crystal	symmetry	functional	result
InGeBr3	R3c	hybrid DFT (HSE06)	computed minimum direct band gap 1.67 eV
ReIr3B2	I4/mmm	DFT (r2SCAN)	ΔHf 0.44 eV per atom
La4Bi2O6(SO4)Se2	P1	DFT (r2SCAN)	magnetic moment 0.00 μB/atom
In2TaMoS4	P-6m2	r²SCAN, from the optical spectrum	conduction-electron plasma energy 4.05 eV
La2YAl	Cmcm	DFT (r2SCAN)	ρ 5.51 g/cm3; E_compound − E_competing phases 25 meV per atom; atomisation energy per atom 4.13 eV per atom; DOS at the Fermi level 0.94 per eV per atom
LiSn(CN2)N	P3m1	hybrid DFT (HSE06)	magnetic moment 0.00 μB/atom
Th2RhIrP2	Imm2	DFT (r2SCAN)	ρ 11.38 g/cm3; E_compound − E_competing phases 4 meV per atom; atomisation energy per atom 6.63 eV per atom; DOS at the Fermi level 0.53 per eV per atom
In3I2Cl	C2/m	r²SCAN+rVV10	magnetic moment 0.00 μB/atom